Simulation summary

barium stannate [P4/mmm, No. 123], neutral missing oxygen atom ($\mathrm{v_{O}}$) (site 2 of 2), under -3% of biaxial strain in the (001) plane, 30-atom cell / DFT-PBEsol / mean outward shift of the defect site's first shell of neighbours: -0.303 Å / largest shift of a host atom: 0.632 Å
CdSn$_6$ZnO$_8$ [Pm, No. 6], neutral missing oxygen atom ($\mathrm{v_{O}}$) (site 6 of 8), 32-atom cell / r2SCAN+D3(BJ) / mean outward shift of the defect site's first shell of neighbours: 0.024 Å / largest shift of a host atom: 0.373 Å
In$_2$Ga$_2$PSb$_3$ [P3m1, No. 156], neutral missing phosphorus atom ($\mathrm{v_{P}}$), 32-atom cell / DFT (r2SCAN) / mean outward shift of the defect site's first shell of neighbours: -0.277 Å / largest shift of a host atom: 0.803 Å
PdZn$_3$ [C2/m, No. 12], neutral missing zinc atom ($\mathrm{v_{Zn}}$) (site 3 of 3), 32-atom cell / DFT (r2SCAN) / mean outward shift of the defect site's first shell of neighbours: -0.039 Å / largest shift of a host atom: 0.089 Å
GaAl$_7$N$_7$As [Pm, No. 6], neutral missing nitrogen atom ($\mathrm{v_{N}}$) (site 1 of 7), 32-atom cell / DFT (r2SCAN) / mean outward shift of the defect site's first shell of neighbours: -0.035 Å / largest shift of a host atom: 0.114 Å
AmOBr [P4/nmm], neutral Am vacancy, 24-atom cell / DFT-PBEsol / mean outward shift of the defect site's first shell of neighbours: 0.187 Å / largest shift of a host atom: 0.187 Å
Y8PtGe3Te4 [R-3m], neutral Te vacancy (site 2 of 2), 32-atom cell / DFT (r2SCAN) / mean outward shift of the defect site's first shell of neighbours: -0.007 Å / largest shift of a host atom: 0.039 Å
AuAg$_4$Ga [Amm2, No. 38], neutral gold-on-gallium antisite ($\mathrm{Au_{Ga}}$), 36-atom cell / DFT (r2SCAN) / mean outward shift of the defect site's first shell of neighbours: 0.012 Å / largest shift of a host atom: 0.114 Å